First-principles data

Within DFT-r2SCAN, SrY2S4 (space group Pnma) is found to have a mean on site force constant (Sr) of 64 N/m, a mean on site force constant (Y) of 138 N/m and a mean on site force constant (S) of 101 N/m. Within HSE06 with spin–orbit coupling, free holes in Sr2Ag2ZrS5 (space group C2/m) is found to have a Seebeck coefficient at 600 K (doping 1e+18 per cm³) of 544 μV/K, a Seebeck coefficient at 600 K (doping 1e+19 per cm³) of 347 μV/K, a Seebeck coefficient at 600 K (doping 1e+20 per cm³) of 167 μV/K and a Seebeck coefficient at 600 K (doping 1e+21 per cm³) of 60 μV/K. Within DFT-r2SCAN, Hf2RhAu3 (space group P4mm) is found to have an electron phonon coupling lambda of 0.60, a three lowest branches share of lambda of 57 %, a superconducting temperature of 1.1 K, a superconducting temperature anisotropic of 1.7 K, a superconducting temperature by McMillan's formula of 1.3 K and a superconducting temperature by Allen and Dynes formula of 1.4 K. Within DFT-r2SCAN, Zr2Ni2AlSb (space group I-42d) is found to have a mean phonon frequency (Zr) of 178 cm-1, a mean phonon frequency (Ni) of 200 cm-1, a mean phonon frequency (Al) of 283 cm-1 and a mean phonon frequency (Sb) of 152 cm-1. Sc2Te3 (space group P-31c) (for T = 600 K) was studied in r2SCAN+rVV10, where its lattice thermal conductivity equals 1.7 W/(m K), its isotopically pure lattice thermal conductivity equals 1.7 W/(m K), its lattice thermal conductivity in 100 nm grains equals 1.3 W/(m K), its lattice thermal diffusivity equals 1.2 mm²/s, its isochoric heat capacity equals 1.37 MJ/(m³ K) and its heat capacity weighted anharmonic linewidth percent of frequency equals 3.6. Conduction electrons in Zn2SiO4 (space group I-42m) was studied in HSE06 with spin–orbit coupling, where its highest power factor over relaxation time (300 K) equals 2.6 ×10¹⁰ W/(m K² s), its highest power factor over relaxation time (600 K) equals 7.1 ×10¹⁰ W/(m K² s) and its highest power factor over relaxation time (900 K) equals 13 ×10¹⁰ W/(m K² s). Within DFT-r2SCAN, ordered Mg0.5Cd0.5GeP2 (space group I-4) is found to have a mean phonon frequency (Mg) of 250 cm-1, a mean phonon frequency (Cd) of 100 cm-1, a mean phonon frequency (Ge) of 192 cm-1 and a mean phonon frequency (P) of 293 cm-1. Mg6Sn2Ge (space group Immm) (for T = 300 K) was studied in DFT-r2SCAN, where its frequency below which heat is carried in 100 nm grains (50%) equals 72 cm-1 and its frequency below which heat is carried in 100 nm grains (90%) equals 205 cm-1. Holes in AgScF4 (space group P21/c) was studied in HSE06 with spin–orbit coupling, where its Seebeck coefficient at 600 K (doping 1e+18 per cm³) equals 754 μV/K, its Seebeck coefficient at 600 K (doping 1e+19 per cm³) equals 556 μV/K, its Seebeck coefficient at 600 K (doping 1e+20 per cm³) equals 359 μV/K and its Seebeck coefficient at 600 K (doping 1e+21 per cm³) equals 173 μV/K. Ba2NiTeO6 (space group R-3m) was studied in r2SCAN+U, where its energy of formation equals -2.20 eV per atom. YAg2O4 (space group C2/c) was studied in DFT-HSE06, where its electronic permittivity equals 7.16, its refractive index equals 2.68, its birefringence equals 0.319, its reflectance below the gap equals 0.208 and its electronic polarisability equals 14.1 Å³ per formula unit. SrPdIrO6 (space group P-31c) (for T = 300 K) was studied in DFT-r2SCAN, where its median speed (heat carriers along the best direction) equals 2.0 km/s and its median lifetime (heat carriers along the best direction) equals 11 ps.